Calculated properties

AlNb₂C MAX phase, J ∥ [1̄21̄0] on (101̄1), single crystal, Fuchs-Sondheimer-type diffuse surfaces with p = 0 by r²SCAN + a Boltzmann size-effect model (remark: not checked against measurements; its bulk resistivity comes from a calculation that missed its lab check) -> thin-film resistivity at 295 K (5 nm thick) 20.6 μΩ cm, thin-film resistivity at 295 K (10 nm thick) 16.5 μΩ cm, thin-film resistivity at 295 K (20 nm thick) 14.2 μΩ cm